First-principles data

| formula | space group | system | method | E$_{vac}$ − E$_{F}$ [eV] |
|---|---|---|---|---|
| tetragonal HReV$_{2}$(1 1 6) surface | I$\bar{4}$m2 | - | r2SCAN | 4.1 |
| orthorhombic LaN$_{2}$NiPr(2 1 0) surface | Pnma | non-spin-polarized | r2SCAN | 2.6 |
| LiLaMg2 | F-43m | (210) surface | r2SCAN | 3.0 |
| orthorhombic dinickel germanide (Ni$_{2}$Ge) | Pnma | (1 0 1) face, non-spin-polarized | r2SCAN | 4.8 |